Simulation summary

formula  symmetry  functional  remark  energy relative to the Fm-3m structure [meV/atom]
ZnPd2In  P63/mmc  RPA@r2SCAN  doubtful: it includes the strain energy of another functional's geometry  177.3
SnK$_{2}$I$_{6}$  P2$_{1}$/c  r2SCAN+D3(BJ)  doubtful: it includes the strain energy of another functional's geometry  -39.28
AuPF6  C2/c  optB86b-vdW  doubtful: it includes the strain energy of another functional's geometry  -71.29
K$_{3}$AlF$_{6}$ (potassium hexafluoroaluminate)  R$\bar{3}$  PBEsol+D3(BJ)  -  -23.40